compound, symmetry, system, theory, remark, result
polar dissociation of an isolated Fe(CO)4(N2) molecule to Fe(CO)4⁻ and N2⁺ by electron impact, -, -, r²SCAN-D4//ωB97X-D3(BJ), not checked against measurements; the double hybrid and the other functionals disagree, thermodynamic threshold energy at 0 K 13.69 eV
the gas-phase protolysis Rh(hfac)(CO)2 + CH3CH(CH3)OH → Rh(CH3CH(CH3)O)(CO)2 + Hhfac, -, "Hhfac: hexafluoroacetylacetone (enol), hfac: hexafluoroacetylacetonate", PW6B95-D3(BJ)//ωB97X-D3(BJ), the same calculation in ωB97M-V missed its lab check on activation energies; a lower saddle may exist, 298 K activation enthalpy for the singlet channel measured from the separated-reactant asymptote 134.4 kJ mol⁻¹
HfZrO4, Pc, "Rh on Hf's site, net spin 0 μB at charge -3 and 1 μB at charge -4, in a metastable form at charge -3", HISS, it has rearranged away from the named sites; one charge is never the lowest (negative U); this method missed its lab check, (4-/3-) thermodynamic transition level above the valence band edge 5.50 eV; (4-/3-) thermodynamic transition level below the conduction band edge 0.99 eV
a shorted capacitor of wurtzite Al0.67Sc0.33N (0001) between Ru(0001) electrodes, -, "8 cation planes thick, ordered alloy with zigzag chains of the rarer cation, hcp Ru strained to fit the film, abrupt single-domain model, with 1/3 N added for each outermost cation at its top interface, at the top electrode", TASK on r²SCAN+rVV10 geometries, the same calculation in r2SCAN+rVV10 missed its lab check; includes any change in the interface's bonding, change in electron Schottky barrier height on polarization reversal (P away from minus toward the electrode) 0.17 eV